Simulation summary

Cu host with Mg solute at T = 400 K / r²SCAN / free energy of solute segregation to grain boundaries -0.484 eV / segregation energy at the most favorable site -0.618 eV / change in crystal volume due to one solute atom 5.38 Å³
Ge in Al at 650 K / r²SCAN / free energy of solute segregation to grain boundaries -0.370 eV / segregation energy at the most favorable site -0.427 eV / change in crystal volume due to one solute atom 1.99 Å³
Cu host with Ti solute at T = 600 K / r²SCAN / free energy of solute segregation to grain boundaries -0.422 eV / segregation energy at the most favorable site -0.527 eV / change in crystal volume due to one solute atom 5.16 Å³
Ru in Cu at 650 K / r²SCAN / free energy of solute segregation to grain boundaries -0.176 eV / segregation energy at the most favorable site -0.251 eV / change in crystal volume due to one solute atom 3.06 Å³
Cu host with Si solute at T = 500 K / r²SCAN / free energy of solute segregation to grain boundaries -0.423 eV / segregation energy at the most favorable site -0.515 eV / change in crystal volume due to one solute atom 0.768 Å³
Al host with Bi solute at T = 600 K / r²SCAN / free energy of solute segregation to grain boundaries -1.07 eV / segregation energy at the most favorable site -1.46 eV / change in crystal volume due to one solute atom 19.3 Å³
Cd in Ag at 500 K / r²SCAN / free energy of solute segregation to grain boundaries -0.089 eV / segregation energy at the most favorable site -0.148 eV / change in crystal volume due to one solute atom 2.56 Å³
Ir in Cu at 450 K / r²SCAN / free energy of solute segregation to grain boundaries -0.126 eV / segregation energy at the most favorable site -0.261 eV / change in crystal volume due to one solute atom 3.79 Å³
Re in Cu at 700 K / r²SCAN / free energy of solute segregation to grain boundaries -0.270 eV / segregation energy at the most favorable site -0.362 eV / change in crystal volume due to one solute atom 4.50 Å³
Cu host with I solute at T = 700 K / r²SCAN / free energy of solute segregation to grain boundaries -1.25 eV / segregation energy at the most favorable site -1.49 eV / change in crystal volume due to one solute atom 16.4 Å³
Cu host with C solute at T = 400 K / r²SCAN / free energy of solute segregation to grain boundaries -0.802 eV / segregation energy at the most favorable site -0.960 eV / change in crystal volume due to one solute atom 9.58 Å³
Sb in Cu at 900 K / r²SCAN / free energy of solute segregation to grain boundaries -0.678 eV / segregation energy at the most favorable site -1.09 eV / change in crystal volume due to one solute atom 11.6 Å³